With r2SCAN meta-GGA, we obtain for a (011)-oriented surface of Zr2Ta3Ge4 (P21/c) an E_surf of 1.90 J/m².